ordered Bi<sub>3</sub>Sb<sub>2</sub>Se<sub>0.5</sub>S<sub>0.5</sub> (C2/m, #12)
functional: GGA-PBEsol
density of states within about 0.4 eV of the Fermi energy: 0.463 states/eV per atom
VRH shear modulus G: 14.92 GPa
E<sub>Hill</sub>: 41.34 GPa
maximum zone-centre vibrational frequency of the computational cell: 147.3 cm-1
Poisson's ratio (Voigt–Reuss–Hill average): 0.386
speed of sound (longitudinal, polycrystalline): 3.035 km/s

SrTeF6 (C2/m), (100) surface, 8.9 Å film
functional: r²SCAN
electron affinity χ: 2.19 eV

PdNiSn (010) surface (P2<sub>1</sub>/m, #11), 9.4 Å thick layer
functional: r²SCAN
workfunction: 4.58 eV

In<sub>2</sub>BiSbTe<sub>4</sub> (P2/m, #10), neutral In vacancy defect (site 2 of 2), 32-atom host supercell, chemical potentials taken from the elemental phases
functional: LDA
remark: doubtful
formation energy E<sub>f</sub>: 0.34 eV